Calculated properties

Crystal; Space group; System; Theory; Remark; Formation energy [eV/atom]; experimental value
CdZn3S3Se; R3m; -; PET-OMAD-S (machine-learned potential); -; -0.73; -
MoSSe; Cm; two-dimensional structure, 1-layer-thick film; PBE+D3(BJ); -; -0.75; -
PdAsP; Cc; -; PBEsol; -; -0.32; -
AlIn3Ga2N6; P1; -; LDA; doubtful: it includes the strain energy of another functional's geometry; -0.57; -
SnGe; C2/m; -; PBEsol; -; 0.10; -
KCu3S2; C2/m; -; BLYP; doubtful: it includes the strain energy of another functional's geometry; -0.46; -
KP2; Fd-3m; -; PET-OMat-S (machine-learned potential); -; 0.05; -
K3NaBa2Sn2O8; P1; -; PBEsol; -; -1.84; -
hessite (silver telluride); -; -; PBE; -; -0.06; formation enthalpy = -36 kJ/mol (298.15 K)
Hf2GeSiO8; C2/m; -; RPBE; -; -2.52; -
wurtzite CdS; P63mc; -; PBE; -; -0.64; formation enthalpy = -161.9 kJ/mol (single crystal, 298 K)
SnGeO4; Cmmm; -; PBE; doubtful: it includes the strain energy of another functional's geometry; -1.51; -
Y3C2Br; P-3m1; -; PBE; doubtful: it includes the strain energy of another functional's geometry; -0.90; -
orthorhombic tungsten phosphide; -; -; r2SCAN; -; -0.38; -
SiGe5N8; I-4; -; WC; doubtful: it includes the strain energy of another functional's geometry; -0.23; -
Fe5PtNi4; P4/mmm; -; PBEsol; -; -0.05; -